Simulation summary

We ran DFT-PBEsol on a (100)-oriented film of V3Mo (≈9-Å-thick layer, film plane {100} in the underlying cubic frame, outermost V exchanged for Nb) and found that its average nearest-neighbour interatomic distance is 2.539 Å, its thickness t measured between outermost atomic centres is 7.734 Å and its dNN between a substituted site and the rest of the film is 2.477 Å.
When Y3ScIn4(110) [P4/mmm] (slab thickness = 5.1 Å) is calculated with DFT-r2SCAN, the average nearest-neighbour interatomic distance is 3.193 Å, the geometric slab thickness excluding atomic radii is 3.023 Å and the shortest interatomic distance d_min is 3.091 Å.